Q: What does PBEsol on HSE06 geometries give for a defect pair of interstitial H and a Hf dopant on a Ge site in quartz-type GeO2 (charge 0, spin 1/2, about C1 symmetry, nucleus: Ge with 4 O at 1.76 to 2.18 Å, with the most spin) (remark: this charge is never the stable one; the isotropic part lacks core polarization)?
A: The isotropic ⁷³Ge hyperfine constant is -500 MHz and the ⁷³Ge anisotropic hf coupling A_aniso (A∥ = A_iso + 2A_aniso) is -11.8 MHz.

Q: What does PBEsol on HSE06 geometries give for an Au dopant on a Si site in zincblende SiGe [F-43m] (an ordered alloy, charge 0, spin 1/2, about Cs symmetry, nucleus: Ge with 3 Si at 2.35 to 2.43 Å and 1 Au at 2.47 Å, 3.9 Å from the atom with the most spin) (remark: not the lowest state that a search found; the ground state is unsure; sensitive to the k-mesh; rough, as it's sensitive to the k-mesh; the isotropic part lacks core polarization)?
A: The isotropic ⁷³Ge hyperfine constant is 4.38 MHz and the ⁷³Ge anisotropic hf coupling A_aniso (A∥ = A_iso + 2A_aniso) is 0.78 MHz.

Q: What does r2SCAN on HSE06 geometries give for substitutional Mn in diamond-cubic Ge (at the measured lattice, charge -2, spin 5/2, about Td symmetry, nucleus: Ge with 4 Ge at 2.44 to 2.45 Å, 6.19 Å from the atom with the most spin, mean of 12 alike) (remark: the isotropic part lacks core polarization)?
A: The isotropic ⁷³Ge hyperfine constant is -1.95 MHz and the ⁷³Ge anisotropic hf coupling A_aniso (A∥ = A_iso + 2A_aniso) is -0.11 MHz.